First-principles data

We ran transition-state theory on RPBE-D3(0) on r2SCAN+rVV10 geometries on one F atom on free-standing monolayer 1H-WS2 with a double S vacancy spanning both faces at minimum separation (remark: not checked against measurements; bonds of the sheet break open; only between two bound sites, not for getting free; rough, by a factor of ten or more; no tunnelling) and found that its log10 of the hopping rate in 1/s over the barrier through the sheet, from the landing position at 25 °C is -41.8 and its log10 of the hopping rate in 1/s over the barrier through the sheet, from the landing position at 400 °C is -11.4.

When Sc on Ga's site next to Sc on Ga's site in wurtzite GaN (space group P63mc) (charge 0) is calculated with r2SCAN (remark: such values missed their lab check), the initial-state N 1s core-level binding energy shift relative to the pristine crystal for an atom 1.2 Å from the defect center is -0.74 eV, the initial-state N 1s core-level binding energy shift relative to the pristine crystal for an atom 2.2 Å from the defect center is -0.36 eV, the initial-state N 1s BE shift vs. the perfect crystal (avg. of 2 atoms, 2.6 Å from defect center) is -0.46 eV, the initial-state N 1s BE shift vs. the perfect crystal (avg. of 2 atoms, 3.2 Å from defect center) is -0.47 eV, the initial-state N 1s core-level binding energy shift relative to the pristine crystal for an atom 3.5 Å from the defect center is -0.42 eV and the initial-state N 1s core-level binding energy shift relative to the pristine crystal for an atom 4.5 Å from the defect center is 0.17 eV.

When a (10-10) slab in vacuum with 6 cation layers cleaved from bulk wurtzite GaN (space group P6_3mc) (2×1 cell, bare, doped with 1 Y for Ga per 33 Å² cell, dopants in the second cation layer) is calculated with one-shot HSE06 on r2SCAN+rVV10 orbitals and geometries (remark: the same calculation in r2SCAN+rVV10 missed its lab check), the segregation energy ΔE_seg (zero for Y at the film centre, negative = more stable) is -0.210 eV per Y.

We ran LAK with a full core hole on r2SCAN geometries on an O atom (neighbours Ga at 1.88 Å (which has 4 O), Zn at 2.01 Å (4 O), Zn at 2.04 Å (4 O), Zn at 2.07 Å (4 O); 3.14 Å from the defect) at an O vacancy (charge +2; the missing O was bonded to 2 Ga and 1 Zn; nearest metals Ga at 3.0 Å, Zn at 3.0 Å, Ga at 3.0 Å, Ga at 3.0 Å and Ga at 3.7 Å) in amorphous GaZnO_x (Ga/Zn = 1/1) (remark: such values missed their lab check; a learned potential made the glass; includes a lasting rearrangement of the glass) and found that its ΔE_onset (O K-edge XAS, relative to the same atom without the defect) is 0.88 eV and its O K-edge NEXAFS centroid shift referenced to the same atom without the defect is 0.05 eV.

When the dissociation of adsorbed H2O2 into 2 adsorbed OH on Ir(111) at a Cp precoverage of 1.9 nm⁻² (1.61 nm² cell) is calculated with optB88-vdW//rev-vdW-DF2 (remark: the same calculation in rev-vdW-DF2 missed its lab check on clean surfaces' barriers; the layer has a lower arrangement that the search missed), the forward barrier Ea,fwd, referenced to the adsorbed reactant is 0.00 eV and the activation energy of the reverse reaction from the separately adsorbed products is 2.59 eV.

When HNMe2 adsorbed on GaAs(110), with one OH on each top Ga and one H on each top As (coverage 0.74 per nm², intact) is calculated with r2SCAN+rVV10 (remark: the surface is metastable, as it has a lower form; at best metastable, as a reacted form is lower in r2SCAN+rVV10; a bond of the surface opens), the min. d(N–Ga), adsorbate N to surface Ga is 2.05 Å, the shortest H···O hydrogen-bond distance (adsorbate N-H donor) is 1.83 Å, the largest adsorption-induced change in C-N bond length is 0.025 Å, the largest adsorption-induced change in N-H bond length is 0.024 Å and the largest adsorption-induced change in C-H bond length is -0.014 Å.

When aluminum replacing germanium in hexagonal germanium(IV) oxide (charge +1, spin 1, about C2 symmetry, nucleus: Ge with 4 O at 1.72 to 1.75 Å, 3.76 Å from the atom with the most spin, mean of 2 alike) is calculated with r2SCAN on HSE06 geometries (remark: the isotropic part lacks core polarization), the isotropic ⁷³Ge hyperfine constant is 2.01 MHz and the anisotropic ⁷³Ge hyperfine coupling constant b (A∥ = a + 2b) is -0.08 MHz.

When the etch step *OH + *OH → *O + H2O(g) (H2O forming from OH and a neighbouring OH; once the site has reacted with 2 HBr) on pristine anatase TiO2(101) (1.16 nm² cell) is calculated with RPBE//r2SCAN+rVV10 (remark: not checked against measurements; the initial surface may have a lower form), the activation energy Ea is 0.85 eV and the reverse activation energy relative to the adsorbed products is 0.47 eV.

We ran r2SCAN on the 16 non-hydroxyl O atoms (those within 4 Å of the defect) at an O vacancy holding two H (charge +2; as one H on metal and a hydroxyl; the missing O was bonded to 4 In; nearest metals In at 2.0 Å, In at 2.3 Å, In at 2.4 Å, In at 2.9 Å and In at 4.0 Å) in In2O3 in the amorphous state (remark: not checked against measurements; a learned potential made the glass; without the cell's charged background, about 0.2 eV higher per unit of positive charge) and found that its average initial-state O 1s BE shift vs. the same atoms in the defect-free cell is 0.18 eV.

We ran HSE06 ΔSCF on r2SCAN+rVV10 geometries on a surface N atom (bonded to 3 Al, and to W of the adsorbate; 0.1 Å above the adsorbate-free surface's top heavy atom; one of 2 alike) beside reacted W(NtBu)2(NMe2)2 (split into C10H24N3W (on Al and N) and C2H6N (on Al)) on bare AlN (10-10) substrate (coverage 0.59 per nm²) (remark: its lab check passed, but had no case like this; other products may be lower) and found that its N 1s core ionization energy (relative to the vacuum level of the surface with no adsorbate, calibrated using one experimental peak) is 401.34 eV and its N 1s chemical shift referenced to the substrate's own N 1s line is 0.22 eV.

We ran harmonic transition-state theory on optB88-vdW//rev-vdW-DF2 on the reaction Ti(cyclo[CCHCHCHCH])(CH3)2(Cp)* → Ti(CH3)2(Cp)* + cyclo[CCHCHCHCH]* on Si/Ti-terminated Ti5Si3(0001) (remark: the same calculation in rev-vdW-DF2 missed its lab check on barriers; the program warned about an electronic state) and found that its log10 kb (s⁻¹ per site, unit coverages) at 300 °C is -13.0.

When the elementary step AlI2(ads) + CuCl(ads) → AlClI2(ads) + Cu(ads) on θ-CuAl2(101) (Al/Cu termination) is calculated with rev-vdW-DF2 (remark: the saddle is only one stage's, and another may be higher; DFT didn't follow the whole path), the breaking Cu-Cl bond distance at the TS is 2.43 Å, the length of the forming Al-Cl bond in the transition state is 2.80 Å, the ν‡ (magnitude of the imaginary frequency, fixed slab) is 53 1/cm, the q_ads(TS), net Bader charge is -1.05 e and the ZPVE correction to the forward barrier height is -0.01 eV.

We ran transition-state theory on HSE06-D3(BJ)//r2SCAN+rVV10 on the etch step (*Si)(*SiF)2SiF + NH3(g) → (*Si)(*SiF)2Si(NH2) + HF(g) (NH3 replacing F) on Si(110) with a monolayer of F (one on each outermost Si atom) (1.25 nm² cell) (remark: r2SCAN+rVV10 missed its lab check on barriers; the products lie above the transition state) and found that its log10 of the reaction rate per free site in s⁻¹ from the gas phase at 1 Torr and 25 °C is -5.4, its log10 of the reaction rate per free site in s⁻¹ from the gas phase at 1 Torr and 250 °C is -2.3, its log10 of the reaction rate per free site in s⁻¹ from the gas phase at 1 Torr and 600 °C is -0.5, its log10 of the rate constant in s⁻¹ for passage from the adsorbed state through the TS at 25 °C is -4.3, its log10 of the rate constant in s⁻¹ for passage from the adsorbed state through the TS at 250 °C is 2.9 and its log10 of the rate constant in s⁻¹ for passage from the adsorbed state through the TS at 600 °C is 6.7.

When an O atom (bonded to 3 Ga at 1.82 to 1.90 Å) (the higher in coupling of 2 such) in amorphous InGaO_x (In/Ga = 1/5) (defect-free, quenched sample 4) is calculated with r2SCAN (remark: such values missed their lab check; a learned potential made the glass), the ¹⁷O C_Q is 5.01 MHz and the EFG asymmetry parameter η is 0.82.

When CH3NCH* → CH2NCH* + H* on Si-terminated IrSi(011) (b < a < c) with 7.6 Si nm⁻² preadsorbed (1.57 nm² cell) is calculated with optB88-vdW//rev-vdW-DF2 (remark: not checked against measurements), the reaction energy with each species adsorbed separately is 0.30 eV.

When an O atom (bonded to 2 In and 2 Ga; 2.38 Å from the defect) at interstitial H (charge -1; as a hydroxyl; nearest metals In at 2.6 Å, In at 2.6 Å, Ga at 2.7 Å, In at 2.7 Å and Ga at 3.0 Å) in non-crystalline In–Ga–Zn oxide with [In]:[Ga]:[Zn] = 3:2:1 is calculated with LAK on r2SCAN geometries (remark: such values missed their lab check; a learned potential made the glass; it may ionize in a larger cell; metals trap two of the electrons, and in HSE06 such forms are almost never as stable as charge +1), the ¹⁷O C_Q is 2.50 MHz.

We ran LAK on r2SCAN geometries on AlAs (F-43m) with C replacing 1.56% of the Al atoms (3.4×10²⁰ cm⁻³) (periodic array of neutral dopants, at the undoped r2SCAN lattice, no spin-orbit coupling) (remark: not checked against measurements; other states lie between the host-like edges) and found that its theoretical bandgap shift upon doping, measured between the host-like band edges is -0.027 eV.

When carbon in an interstitial position in monoclinic zirconium(IV) oxide (net spin 1 μB at charge +3 and 0 μB at charge +2, in a metastable form at charge +3) is calculated with HISS (remark: one charge is never the lowest (negative U); the host also self-traps holes; such values missed their lab check), the vertical optical ionization energy, hole to the valence band, initial charge state +3 is 3.23 eV.

When the reaction MoCp(CO)2(NO)* → Mo(cyclo[CCHCHCHCH])(CO)2(NO)* + H* on Mo(321) precovered with 10.8 O per nm² (1.67 nm² cell) is calculated with rev-vdW-DF2 (remark: this method missed its lab check on clean surfaces' barriers; the barrier may be too high, as the path starts above the reactants' lowest state), the forward barrier Ea,fwd, referenced to the adsorbed reactant is 1.88 eV, the ETS − E(gas-phase reactant) is -1.25 eV and the coverage-induced shift of the transition-state energy from its clean-surface value, both relative to the gas phase is 3.88 eV.

When a pair made of tin replacing hafnium and yttrium replacing hafnium in m-hafnium(IV) oxide (charge -1, atom: O with 1 Sn at 1.99 Å, 1 Hf at 2.08 Å and 1 Y at 2.19 Å, 2.0 Å from the defect) is calculated with r2SCAN, the net Bader charge on O in the ground state is -1.31 e and the Δq_Bader(O) relative to the pristine bulk is -0.02 e.

When antipolar orthorhombic (Pbca) Hf0.5Zr0.5O2 with Si on 3.12% of the cation sites and uncompensated vacancies on 3.12% of the O sites (stress-free, one quasi-random Zr16Hf15SiO62 cell) is calculated with r2SCAN+rVV10 (remark: not checked against measurements; an electronic state is unsure), the E − E_Pca2_1 is -3.5 meV per formula unit.

We ran HSE06 on r2SCAN geometries on a Ga atom (bonded to 4 O at 1.82 to 1.90 Å) (the lower in coupling of 2 such) in non-crystalline In–Ga–Zn oxide with [In]:[Ga]:[Zn] = 1:4:1 (defect-free, quenched sample 7) (remark: such values missed their lab check; a learned potential made the glass) and found that its ⁷¹Ga quadrupole coupling constant (C_Q) is -12.0 MHz.

When the TiSi2(131) surface step CH3CHCHC(ad) → CH2CHCHC(ad) + H(ad) (Strukturbericht C54, Si/Ti-terminated, cell edges a < b < c) is calculated with rev-vdW-DF2, the breaking C-H bond distance at the TS is 1.70 Å, the ν‡ (magnitude of the imaginary frequency, fixed slab) is 857 1/cm, the q_ads(TS), net Bader charge is -2.11 e and the ZPVE correction to the forward barrier height is -0.13 eV.

When the gas-phase dissociative ionization e⁻ + YCl3(NCMe) → YCl2(NCMe) + Cl⁺ + 2 e⁻ (NCMe: acetonitrile) is calculated with CCSD(T)//ωB97X-D3(BJ) (remark: not checked against measurements), the thermochemical threshold at 0 K is 18.17 eV.

We ran DD-PBE0 on an interstitial O2 molecule in amorphous In-Zn oxide (In:Zn = 1:5) (at a site beside a void where it rests at charge 0 as a triplet O2 molecule, with O bonded to Zn at 2.33 Å, Zn at 2.38 Å, Zn at 2.41 Å, and O bonded to Zn at 2.23 Å, Zn at 2.45 Å, Fermi level at the conduction band minimum, against O2 gas) (remark: a learned potential made the glass; not checked against measurements, and a related check on crystals missed; without dispersion; one site in one model) and found that its energy of formation for charge state -1 is 0.92 eV and its energy of formation for charge state -2 is 0.41 eV.

We ran optB88-vdW//rev-vdW-DF2 on SiH(CH3)3* dissociation into SiH(CH3)2* and CH3* on O-precovered Ru(0001) (9.8 O/nm²) (1.02 nm² cell) (remark: the same calculation in rev-vdW-DF2 missed its lab check on clean surfaces' barriers; the barrier may be too high, as the path starts above the reactants' lowest state; the layer rearranges into a higher form than its reference, and a lower one may exist; DFT didn't follow the whole path; the clean surface's value is doubtful) and found that its coverage-induced shift of the transition-state energy from its clean-surface value, both relative to the gas phase is -0.26 eV.

We ran r2SCAN on an In atom (bonded to 4 O; to 5 O without the defect; 2.19 Å from the defect) at an O vacancy (charge 0; the missing O was bonded to 2 In and 2 Ga; nearest metals Ga at 1.6 Å, In at 2.0 Å, In at 2.2 Å, Ga at 2.2 Å and Zn at 3.5 Å) in non-crystalline In–Ga–Zn oxide with [In]:[Ga]:[Zn] = 2:3:1 (remark: such values missed their lab check, which had only other elements; a learned potential made the glass) and found that its ¹¹⁵In quadrupolar coupling constant C_Q is 319 MHz and its EFG asymmetry parameter η is 0.78.

We ran HSE06 ΔSCF on r2SCAN geometries on an O atom (neighbours Ga at 1.82 Å (which has 4 O), In at 2.07 Å (5 O), In at 2.09 Å (6 O)) in amorphous InGaO_x (In/Ga = 1/1) (defect-free, quenched sample 7) (remark: not checked against measurements; a learned potential made the glass) and found that its O 1s core-level shift (CLS) from the mean O binding energy in the pristine film is 0.09 eV.

When the etch step (*Ge)(*GeF)(*Si)SiF + F(g) → (*Ge)(*GeF)SiF2 + *Si• (F• breaking the Si-Si back bond) on (100)-(2×1) Si0.5Ge0.5 with one F on each dimer atom (at a site where one Si atom starts bonded to F at 1.59, Si at 2.36, Ge at 2.39, Ge at 2.47 Å, 1.22 nm² cell) is calculated with r2SCAN+rVV10 (remark: a structure isn't fully relaxed; its electronic state is in doubt; one random arrangement of the alloy), the length of the newly formed Si-F bond in the product is 1.61 Å.

We ran TASK on r2SCAN geometries on C-substituted AlN (P63mc, Al-site dopant fraction 2.78%, dopant concentration 1.3×10²¹ cm⁻³) (periodic array of neutral dopants, at the undoped r2SCAN lattice, site symmetry m, no spin-orbit coupling) (remark: not checked against measurements) and found that its theoretical band center of the lowest spin-minority impurity band in the band gap, measured from the valence band maximum is 0.96 eV, its theoretical lowest minority-spin in-gap impurity band, lower edge relative to the valence band maximum is 0.88 eV, its theoretical E_top − E_VBM of the lowest minority-spin in-gap impurity band is 1.02 eV, its electron filling of the lowest-energy minority-spin impurity band in the bandgap is 100 %, its percentage of the lowest minority-spin impurity band in the gap residing on C is 0.0 % and its projected weight on the carbon dopant's neighbours of the lowest minority-spin impurity band in the band gap is 70 %.

When an ordered monolayer of the carboxylic acid C11H5F17O2 (R-COOH → RCOO* + ½ H2, R = 1H,1H,2H,2H-perfluorodecyl) on pristine Ti(0001) (2.69 molecules per nm², 1 per cell) is calculated with BEEF-vdW on rev-vdW-DF2 geometries (remark: this kind of calculation missed its lab check; r2SCAN+rVV10's magnetism here may be an artefact; such changes were mostly too negative; a carboxylate has bent over, and binds through its carbon too; without spin, though the layer may be magnetic), the change in work function after coating (Δφ) is -0.76 eV.

When Co on Sc's site in cubic Sc2O3 (space group Ia-3) (on the 8a site with 6 O neighbours at a mean 2.12 Å) is calculated with r2SCAN, the nearest-neighbor Co-O distance (charge state +2) is 1.90 Å, the Co off-site displacement, q = +2 is 0.00 Å, the nearest-neighbor Co-O distance (charge state +1) is 1.93 Å, the Co off-site displacement, q = +1 is 0.00 Å, the nearest-neighbor Co-O distance (charge state -2) is 2.22 Å and the Co off-site displacement, q = -2 is 0.02 Å.